First-principles data

Task: estimate the HSE06 on r2SCAN geometries result for an O atom (bonded to 1 In, 1 Ga and 1 Zn; 2.68 Å from the defect) at an O vacancy (charge +2; the missing O was bonded to 1 In and 2 Ga; nearest metals Ga at 1.9 Å, Ga at 2.2 Å, In at 2.7 Å, Ga at 3.2 Å and Zn at 3.5 Å) in low-density amorphous InGaZnO4 (5.24 g/cm³) (remark: such values missed their lab check; a learned potential made the glass).
Answer: C_Q(¹⁷O) 5.58 MHz